DFT results

HSE06 on r2SCAN geometries predicts that an O atom (bonded to 2 Ga and 1 Zn; 3.96 Å from the defect) at interstitial H (charge -1; as H on metal; nearest metals Zn at 1.6 Å, In at 2.0 Å, Zn at 3.2 Å, Zn at 3.3 Å and In at 3.7 Å) in amorphous InGaZnO$_4$ with a low mass density of 5.53 g cm⁻³ (remark: such values missed their lab check; a learned potential made the glass; usually not the lowest form at this charge) has a ¹⁷O C_Q of 4.37 MHz.